{"formula": "S in the asymmetric 52.2° Σ75 (3 -4 0)/(2 -11 10) boundary of a bcc W bicrystal", "case": "putative ground state, 2.66 solutes/nm²", "xc": "RPBE", "remark": "not checked against measurements", "segregation energy from its most stable site in bulk W (negative if bound) (mean per solute atom) [eV]": -3.10}